Computed values

Within a mean-field microkinetic model on optB88-vdW//rev-vdW-DF2 (worse than guessing on published processes), thermal ALD of TiAl on Al-terminated γ-TiAl(110) from Ti(CH3CH(CH3)O)4, then Al(CH3)3 (doses: 10 Pa for 2 s then 100 Pa for 10 s, with 5 s purges) (remark: this model missed its lab check; the model has no sink for the precursor's carbon, so any that stays limits growth; saturation is unsure, as dense layers rebuild the surface; no growth of TiAl, with solid TiC favoured; that may be false, as this functional puts deposition too far uphill) is found to have a net Al growth per cycle (100 °C) of 0.00 atoms/nm² and a net Ti growth per cycle (100 °C) of 0.00 atoms/nm².

Ta in place of Al at the 180° domain wall on (11-20) in wurtzite AlN (the armchair inversion boundary, charge +2, one defect per 107 Å² of wall, wall moving held flat) was studied in PBEsol on r2SCAN+rVV10 geometries (remark: not checked against measurements; uncorrected for its images' field, which can attract the wall), where its barrier for the wall to step through the defect (easier direction) equals 1.516 eV, its barrier for the wall to step through the defect (harder direction) equals 1.516 eV, its highest overall climb for the wall to pass the defect (easier direction) equals 1.918 eV and its highest overall climb for the wall to pass the defect (harder direction) equals 1.919 eV.

A surface Mo atom (bonded to 10 Mo, and to Cl of the adsorbate; 0.1 Å above the adsorbate-free surface's top heavy atom) beside intact adsorbed HCl on bare Mo(110) slab (coverage 0.89 per nm²) was studied in r2SCAN+rVV10 (remark: at best metastable, as a reacted form is lower), where its shortest bond length Mo-Mo equals 2.71 Å, its longest bond length Mo-Mo equals 3.16 Å and its bond length Mo-Cl (to the adsorbate) equals 2.67 Å.

Ru on Al's site in zinc-blende AlAs (space group F-43m) (charge +1, no free-carrier scattering, 1e20 defects/cm³) was studied in PBEsol (partly with r2SCAN force constants) + T-matrix and Boltzmann transport (remark: the same calculation in r2SCAN missed its lab check on dopants that give free carriers), where its lattice thermal conductivity at 300 K (with only the defect's mass change) equals 39.2 W/(m K).

diffusion of the pair of substitutional Ge and a vacancy on Si sites along the Σ7 (321)[-111] symmetric tilt grain boundary in diamond-cubic Si (charge 0) was studied in DD-PBE0 (remark: not checked against measurements), where its segregation energy from the same defect in bulk Si (negative if bound) equals -2.96 eV.

a free-standing (001) film of 6 cation layers cut from polar orthorhombic (Pca21) HfO2 (polar axis c, 1×2 cell, with 2 × (OH⁻ added on the positive face and H⁺ added on the negative face), doped with 1 Mg for Hf and 1 O vacancy per 52 Å² cell, dopants in the outermost cation layer at the polarization's positive face) was studied in r2SCAN on r2SCAN+rVV10 geometries (remark: not checked against measurements; sensitive to the arrangement of H), where its change on doping in the vacuum-level step (polarization's positive face minus polarization's negative face) equals -0.24 eV.

Within r2SCAN+rVV10, Rh/GaS monolayer with one upper-face S monovacancy (one Rh atom, no substrate) (at the transition state for passing through) is found to have a deformation energy of the sheet of 2.15 eV.

Within r2SCAN, a Si dangling bond (Si₂O back-bonds) near the interface of SiO2 with Si0.75Ge0.25(001) strained to the Si lattice (0.7 Å into the Si0.75Ge0.25 from interface 2, total charge 0, reaction: Si-H → H in one of that atom's back bonds) (remark: one path at one site in one model; the end is hardly a minimum; only H's modes are counted, with one too many at the saddle; the same calculation in HSE06 missed its lab check) is found to have a zero-point correction to the forward barrier (with hydrogen) of -0.051 eV, a zero-point correction to the forward barrier (with deuterium) of -0.036 eV, a zero-point correction to the reverse barrier (with hydrogen) of -0.009 eV, a zero-point correction to the reverse barrier (with deuterium) of -0.007 eV, a zero-point correction to the reaction energy (with hydrogen) of -0.041 eV and a zero-point correction to the reaction energy (with deuterium) of -0.029 eV.

Within r2SCAN+rVV10, the reaction Si-N + NH3 → Si-NH2 + H-N of one molecule with one Si-N bond in hydrogenated amorphous silicon nitride (SiN:H) with 20% H (modelled as Si44N62H26) (at one 1.79 Å bond picked for a low transition state and for a low product, with the attacked Si bonded to 1 H and 3 N, and the leaving N to 1 H and 2 Si at angles of 109° and 136° to the bond, before the molecule comes) (remark: the glass is a bond-switching model) is found to have a Bader charge of the attacked Si of 3.00 e and a Bader charge of the leaving N of -1.95 e.

ZrI4 (space group C2/c) was studied in r2SCAN+rVV10//rev-vdW-DF2 (remark: not checked against measurements; has imaginary modes), where its harmonic free energy of formation at 200 °C (from solid Zr and I2 gas at 1 bar) equals -1.072 eV/atom, its harmonic free energy of formation at 300 °C (from solid Zr and I2 gas at 1 bar) equals -1.012 eV/atom and its harmonic free energy of formation at 400 °C (from solid Zr and I2 gas at 1 bar) equals -0.952 eV/atom.

The reaction OH* + iPrOH → OiPr* + H2O (iPrOH = isopropanol) on a-SiO2 (4.1 OH/nm²) (1.45 nm² cell) was studied in r2SCAN+rVV10 (remark: one patch of a glass that a learned potential made; the slab has a lower form), where its Bader charge of the reacting Si atom at the transition state equals 3.34 e.

MoO2Cl2 adsorbed on a full inhibitor layer of butanethiol (bound by BuSH → C4H9* + S* + ½ H2; 2.7 per nm²) on bare W(110) (1.48 nm² cell, gas at 10 Pa) was studied in transition-state theory on rev-vdW-DF2//r2SCAN+rVV10 (remark: not checked against measurements; the adsorbed precursor is ionized, so this holds only at about one per cell; with estimated vibrations), where its log10 of the equilibrium fractional coverage by the intact molecule, ignoring reactions (400 °C) equals -7.6.